First-principles data

oxygen on the (0001) face of cobalt subjected to -3% strain by BEEF-vdW (VASP, free layers: 2, k points: 12, layers: 5) => ΔE_ads(O, θ = 1/4 ML) -2.28 eV, incremental adsorption energy of O from 1/4 to 1/2 ML coverage -1.36 eV, ΔWF at 1/4 ML coverage 0.77 eV
Mo Σ7(123) GB with S and C interstitials at sites 1 and 3 respectively by PET-MAD (a learned potential) => segregation energy per point defect -2.05 eV, excess volume V_ex 0.832 Å
cobalt Σ11(113) boundary hosting boron in interstitial void no. 1 by PET-OMATPES (a learned potential) => segregation energy per point defect -1.84 eV, GB energy -2.31 J/m², excess volume V_ex 0.310 Å
Σ7(123) tungsten grain boundary with co-segregated interstitial oxygen (site 1) and interstitial fluorine (site 3) in a cell enlarged 2-fold by PET-MAD (a learned potential) => segregation energy per point defect -3.72 eV, excess volume V_ex 0.646 Å
a Σ5(310) grain boundary in Mo with S in hole 1 by r2SCAN (CP2K, on a learned potential's structure) => grain boundary specific resistivity 1.251 fΩ m²
P for Ge in the film (site 2, with 3 Ti and 3 Si as neighbours) at a contact of amorphous Ti0.50(Si,Ge)0.50 on Si0.5Ge0.5, sample 17 by r2SCAN => dopant-induced volume change 0.838 Å^3, energy remaining after the dopant is removed -1e-05 eV, abs(ΔV) remaining after removal of the dopant 0.089 Å^3
arsenic impurity occupying germanium site 24, surrounded by 7 Ti, in an amorphous Ti0.50(Si,Ge)0.50 film contacting Si0.5Ge0.5 (wide sample 6) by a tunnelling model on r2SCAN (VASP, relaxed, force limit: 0.01) => log₁₀[ρ_c/(Ω cm²)] -8.86
oxygen on the (111) face of rhodium subjected to +1.5% strain by the mean of r2SCAN and BEEF-vdW => ΔE_ads(O, θ = 1/4 ML) -1.98 eV, incremental adsorption energy of O from 1/4 to 1/2 ML coverage -1.63 eV, differential adsorption energy of oxygen on going from 1/2 to 1 monolayer -0.907 eV, ΔWF at 1/4 ML coverage 0.52 eV, O–surface stretching frequency at 1/4 ML 447 1/cm, energy change on swapping the surface and subsurface layers under oxygen 0.00 eV/atom
oxygen chemisorbed on a one-atom-thick molybdenum overlayer on palladium on the (111) face of platinum by the mean of r2SCAN and BEEF-vdW => ΔE_ads(O, θ = 1/4 ML) -4.16 eV, incremental adsorption energy of O from 1/4 to 1/2 ML coverage -4.12 eV, energy change on swapping the surface and subsurface layers under oxygen 0.64 eV/atom
oxygen chemisorbed on a one-atom-thick osmium overlayer on iridium on the (111) face of silver by BEEF-vdW (Quantum ESPRESSO, free layers: 2, layers: 4) => ΔE_ads(O, θ = 1/4 ML) -3.52 eV, incremental adsorption energy of O from 1/4 to 1/2 ML coverage -2.63 eV, differential adsorption energy of oxygen on going from 1/2 to 1 monolayer -1.44 eV, ΔWF at 1/4 ML coverage 0.07 eV, O–surface stretching frequency at 1/4 ML 369 1/cm
phosphorus incorporated interstitially in an amorphous Ti0.50Si0.50 film contacting Si (site 3 of sample 22, with 1 titanium and 6 silicon neighbors) by PET-MAD (a learned potential, unrelaxed) => ΔE_seg (bulk reference) 2.21 eV
antimony incorporated interstitially in an amorphous Zr0.50Si0.50 film contacting Si (site 2 of sample 2, with 4 zirconium and 5 silicon neighbors) by a tunnelling model on HSE06 + spin-orbit coupling => log₁₀[ρ_c/(Ω cm²)] -8.90
S for Si in plane 1 (site 3, with 6 Ti and 2 Si as neighbours) at a contact of amorphous Ti0.50Si0.50 on Si, sample 11 by HSE06 + spin-orbit coupling => ΔE_seg (bulk reference) -2.87 eV, change in electron Schottky barrier height 0.169 eV
the insertion of CF(OH) into H3Si-SiH3 by ωB97M-V (PySCF) => insertion barrier relative to separated reactants 65.29 kJ/mol, ΔE_r -162.21 kJ/mol, singlet-to-triplet excitation energy of the inserting species 250.39 kJ/mol
amorphous Ti0.50(Si,Ge)0.50 contact to Si0.5Ge0.5 (sample 2) with one Ge atom in the film (site 1, coordinated to 3 Ti and 3 Ge) replaced by Se by PET-MAD (a learned potential, unrelaxed) => ΔE_seg (bulk reference) -2.00 eV
(11-22) grain boundary in ruthenium with carbon occupying interstitial position 2 by LDA (SIESTA, unrelaxed, minimal basis) => grain boundary specific resistivity 0.3854 fΩ m²
B for Si in plane 2 (site 1, with 3 Ge and 1 Si as neighbours) at a contact of amorphous Ti0.50(Si,Ge)0.50 on Si0.5Ge0.5, wide sample 9 by r2SCAN (VASP, relaxed) => ΔE_seg (bulk reference) -0.0638 eV, change in electron Schottky barrier height 0.165 eV, dopant-induced volume change -11.0 Å^3
Si0.5Ge0.5/amorphous Ti0.50(Si,Ge)0.50 interface (sample 3) with Al in place of Si at site 1 of layer 4 (neighboring atoms: 1 Ge and 3 Si) by r2SCAN => dopant-induced volume change -1.07 Å^3, energy remaining after the dopant is removed 0.0022 eV, abs(ΔV) remaining after removal of the dopant 0.75 Å^3
oxygen on Zr(0001), after 3 L of O2 at 350 K by PET-MAD (a learned potential) => E_ad of the most recently adsorbed O atoms -6.76 eV, ⟨E_ads(O)⟩ -6.94 eV
gallium impurity occupying germanium site 24, surrounded by 7 Ti, in an amorphous Ti0.50(Si,Ge)0.50 film contacting Si0.5Ge0.5 (wide sample 6) by r2SCAN (VASP, relaxed) => ΔE_seg (bulk reference) -0.158 eV, change in electron Schottky barrier height 0.0486 eV, dopant-induced volume change 0.642 Å^3
O–Si⁴⁺–O hop of B around site 3 (∠Si–O–Si = 122° and 130°) in model F of a thick Si(001)–SiO2 interface at strain ε = +4.0% by HSE06 (remark: the structure didn't stay intact) => formation energy referenced to the atom in crystalline Si 2.00 eV, energy after the jump minus energy before -0.623 eV
oxygen on Ce(111) at -4.8% strain by PET-MAD (a learned potential) => ΔE_ads(O, θ = 1/4 ML) -6.31 eV, incremental adsorption energy of O from 1/4 to 1/2 ML coverage -6.16 eV, differential adsorption energy of oxygen on going from 1/2 to 1 monolayer -4.54 eV, O–surface stretching frequency at 1/4 ML 310 1/cm
O hopping along Si⁴⁺-O-Si⁴⁺ in amorphous SiO2 with an oxygen vacancy (across 40: Si-O-Si 150°) by PET-MAD (a learned potential) => energy after the jump minus energy before 0.000183 eV, energy barrier for the hop 0.653 eV
Cu Σ11(113) GB + C_i (site 1, 3× supercell) by r2SCAN (CP2K, on a learned potential's structure) => grain boundary specific resistivity 0.4489 fΩ m²